{"formula": "freestanding ZrO2 membrane with (101) faces and 8 cation layers, derived from the polar oIII polymorph (Pca2_1)", "case": "1×2 slab, polar c axis, OH⁻ and H⁺ adsorbed on the positive and negative faces respectively, 3 of each per 74 Å² cell", "xc": "r²SCAN+rVV10", "remark": "not checked against measurements", "percentage change from bulk in the separation of cation layers 7 and 8 (labelled from the positively polarised face) [%]": -7.7}
{"formula": "freestanding Hf0.5Zr0.5O2 membrane with (101) faces and 8 cation layers, derived from the polar oIII polymorph (Pca2_1)", "case": "c as the polar axis, Hf layers alternating with Zr layers, each surface carrying 4 adsorbed H2O per 37 Å²", "xc": "r²SCAN+rVV10", "remark": "not checked against measurements; it may have no barrier to the lower form; only metastable", "percentage change from bulk in the separation of cation layers 7 and 8 (labelled from the positively polarised face) [%]": 1.5}
{"formula": "free-standing β-Ga2O3 (010) slab (C2/m phase) with 10 cation layers", "case": "Miller indices refer to a 12.2 × 3.0 × 5.8 Å cell, 2 O per 69 Å² cell on each surface replaced by 2 F each", "xc": "r²SCAN+rVV10", "remark": "not checked against measurements", "bulk-referenced out-of-plane strain between cation planes 7 and 8 (labeled from the higher-vacuum-level side) [%]": -1.4, "bulk-referenced out-of-plane strain between cation planes 8 and 9 (labeled from the higher-vacuum-level side) [%]": 4.5, "bulk-referenced out-of-plane strain between cation planes 9 and 10 (labeled from the higher-vacuum-level side) [%]": -8.7}
{"formula": "a free-standing (110) film of 16 cation layers cut from rock salt (Fm-3m) GaN", "case": "bare", "xc": "r²SCAN+rVV10", "remark": "this method missed its lab check", "relative change in interlayer spacing from the bulk value for cation layers 7 and 8 (layer 1 at the surface, mean of the two faces) [%]": 1.2, "relative change in interlayer spacing from the bulk value for cation layers 8 and 9 (layer 1 at the surface, mean of the two faces) [%]": -1.2}
{"formula": "freestanding HfO2 membrane with (011) faces and 8 cation layers, derived from the polar oIII polymorph (Pca2_1)", "case": "polar axis ∥ c, 1×2 cell (74 Å²), F⁻ added on the (+) face and O→F substitution on the (−) face, 1 each per cell", "xc": "r²SCAN+rVV10", "remark": "not checked against measurements", "percentage change from bulk in the separation of cation layers 7 and 8 (labelled from the positively polarised face) [%]": -13.9}
{"formula": "a free-standing (110) film of 8 cation layers cut from cubic (fluorite, Fm-3m) CeO2", "case": "with 2 HF taken up on each face per 42 Å² cell", "xc": "r²SCAN+rVV10", "remark": "not checked against measurements; sensitive to the arrangement of H", "bulk-referenced out-of-plane strain between cation planes 7 and 8 (labeled from the higher-vacuum-level side) [%]": -5.8}